Compound  Case  Functional  Remark  Initial-state contribution to the O 1s binding energy shift from the average over O atoms in the defect-free film [eV]  Initial-state ΔBE(O 1s) vs. the same atom without the defect [eV]
amorphous indium gallium oxide with an atomic In:Ga ratio of 1:2  O atom (bonded to 3 Ga; 2.70 Å from the defect) at interstitial H (charge -1; as a hydroxyl; nearest metals Ga at 2.4 Å, In at 2.8 Å, Ga at 2.9 Å, Ga at 3.1 Å and Ga at 3.4 Å)  r²SCAN  not checked against measurements; a learned potential made the glass; metals trap two of the electrons, and in HSE06 such forms are almost never as stable as charge +1; without the cell's charged background, about 0.2 eV higher per unit of positive charge; with the core hole its sign may differ  0.18  0.08
amorphous In-Ga-Zn oxide (In:Ga:Zn = 1:4:1)  O atom (bonded to 1 In, 2 Ga and 1 Zn; 3.23 Å from the defect) at interstitial H (charge -1; as a hydroxyl; nearest metals Ga at 2.4 Å, In at 2.7 Å, Ga at 3.0 Å, Ga at 3.3 Å and Ga at 3.4 Å)  r²SCAN  not checked against measurements; a learned potential made the glass; metals trap two of the electrons, and in HSE06 such forms are almost never as stable as charge +1; includes a lasting rearrangement of the glass; without the cell's charged background, about 0.2 eV higher per unit of positive charge; with the core hole its sign may differ  0.46  0.36
amorphous indium gallium oxide with an atomic In:Ga ratio of 2:1  O atom (bonded to 2 In and 1 Ga; 2.48 Å from the defect) at interstitial H (charge +1; as a hydroxyl; nearest metals Ga at 2.4 Å, In at 2.6 Å, Ga at 2.9 Å, In at 2.9 Å and In at 3.1 Å)  r²SCAN  not checked against measurements; a learned potential made the glass; without the cell's charged background, about 0.2 eV higher per unit of positive charge; with the core hole its sign may differ  0.25  0.21
amorphous indium zinc oxide with an atomic In:Zn ratio of 2:1  O atom (bonded to 2 In and 2 Zn; 2.80 Å from the defect) at an O vacancy holding one H (charge -1; as H on metal; the missing O was bonded to 2 In and 2 Zn; nearest metals Zn at 1.8 Å, In at 1.8 Å, Zn at 2.3 Å, In at 2.3 Å and Zn at 3.3 Å)  r²SCAN  not checked against measurements; a learned potential made the glass; the structure isn't a minimum in HSE06; it may ionize in a larger cell; metals trap two of the electrons, and in HSE06 such forms are almost never as stable as charge +1; without the cell's charged background, about 0.2 eV higher per unit of positive charge; with the core hole its sign may differ  0.28  0.02
amorphous gallium zinc oxide with an atomic Ga:Zn ratio of 1:2  O atom (bonded to 2 Ga and 1 Zn; 3.92 Å from the defect) at interstitial H (charge -1; as a hydroxyl; nearest metals Zn at 2.4 Å, Zn at 2.5 Å, Zn at 2.6 Å, Zn at 2.6 Å and Ga at 3.2 Å)  r²SCAN  not checked against measurements; a learned potential made the glass; metals trap two of the electrons, and in HSE06 such forms are almost never as stable as charge +1; includes a lasting rearrangement of the glass; without the cell's charged background, about 0.2 eV higher per unit of positive charge; with the core hole its sign may differ  0.18  0.12
amorphous indium gallium oxide with an atomic In:Ga ratio of 3:1  O atom (bonded to 4 In; 3.76 Å from the defect) at interstitial H (charge -1; as H on metal; nearest metals Ga at 1.6 Å, In at 2.3 Å, In at 3.0 Å, Ga at 3.4 Å and In at 3.5 Å)  r²SCAN  not checked against measurements; a learned potential made the glass; usually not the lowest form at this charge; includes a lasting rearrangement of the glass; without the cell's charged background, about 0.2 eV higher per unit of positive charge; with the core hole its sign may differ  -0.19  0.10
amorphous In-Ga-Zn oxide (In:Ga:Zn = 4:1:1)  O atom (bonded to 2 In and 1 Ga; 3.85 Å from the defect) at an O vacancy (charge +2; the missing O was bonded to 4 In; nearest metals In at 2.0 Å, In at 2.6 Å, In at 2.6 Å, In at 2.7 Å and In at 3.6 Å)  r²SCAN  not checked against measurements; a learned potential made the glass; includes a lasting rearrangement of the glass; without the cell's charged background, about 0.2 eV higher per unit of positive charge; with the core hole its sign may differ  0.41  0.13
amorphous In-Ga-Zn-O (In:Ga:Zn = 4:2:3)  O atom (bonded to 3 Ga; to 3 Ga and 1 Zn without the defect; 3.80 Å from the defect) at interstitial H (charge -1; as a hydroxyl; nearest metals Zn at 2.4 Å, In at 2.7 Å, In at 2.8 Å, In at 2.8 Å and Ga at 3.4 Å)  r²SCAN  not checked against measurements; a learned potential made the glass; it may ionize in a larger cell; metals trap two of the electrons, and in HSE06 such forms are almost never as stable as charge +1; includes a lasting rearrangement of the glass; without the cell's charged background, about 0.2 eV higher per unit of positive charge; with the core hole its sign may differ  0.59  0.36
amorphous Ga-Zn oxide (Ga:Zn = 1:5)  O atom (bonded to 2 Ga and 1 Zn; 3.64 Å from the defect) at an O vacancy with one H 2.3 Å away (charge -1; as H on metal; the missing O was bonded to 2 Ga and 1 Zn; the metals nearest to the vacant site are Ga at 1.6 Å, Ga at 1.8 Å, Zn at 2.5 Å, Zn at 2.9 Å and Zn at 3.3 Å)  r²SCAN  not checked against measurements; a learned potential made the glass; metals trap two of the electrons, and in HSE06 such forms are almost never as stable as charge +1; without the cell's charged background, about 0.2 eV higher per unit of positive charge; with the core hole its sign may differ  -0.03  -0.04
amorphous gallium zinc oxide with an atomic Ga:Zn ratio of 2:1  O atom (neighbours Ga at 1.82 Å (which has 4 O), Ga at 1.88 Å (5 O), Zn at 1.97 Å (5 O); 2.64 Å from the defect) at an O vacancy holding one H (charge -1; as H on metal; the missing O was bonded to 2 Ga and 1 Zn; nearest metals Ga at 1.7 Å, Zn at 2.0 Å, Ga at 2.5 Å, Zn at 3.0 Å and Ga at 3.1 Å)  r²SCAN  not checked against measurements; a learned potential made the glass; metals trap two of the electrons; without the cell's charged background, about 0.2 eV higher per unit of positive charge; with the core hole its sign may differ  -0.42  -0.84
amorphous In-Ga-Zn-O (In:Ga:Zn = 1:1:2)  O atom (bonded to 1 In, 1 Ga and 1 Zn; 2.93 Å from the defect) at an O vacancy with one H 2.4 Å away (charge -1; as H on metal; the missing O was bonded to 1 In, 1 Ga and 2 Zn; the metals nearest to the vacant site are Zn at 1.5 Å, Zn at 1.6 Å, In at 2.0 Å, Ga at 3.0 Å and Ga at 3.6 Å)  r²SCAN  not checked against measurements; a learned potential made the glass; it may ionize in a larger cell; metals trap two of the electrons, and in HSE06 such forms are almost never as stable as charge +1; includes a lasting rearrangement of the glass; without the cell's charged background, about 0.2 eV higher per unit of positive charge; with the core hole its sign may differ  -0.43  0.29
amorphous phase of InGaZnO4 (3 K/ps quench)  O atom (bonded to 1 Ga and 3 Zn; 2.54 Å from the defect) at an O vacancy holding one H (charge +1; as H on metal; the missing O was bonded to 2 In and 2 Zn; nearest metals Zn at 1.9 Å, In at 2.0 Å, Zn at 2.3 Å, In at 2.4 Å and Ga at 3.4 Å)  r²SCAN  not checked against measurements; a learned potential made the glass; without the cell's charged background, about 0.2 eV higher per unit of positive charge; with the core hole its sign may differ  -0.17  0.45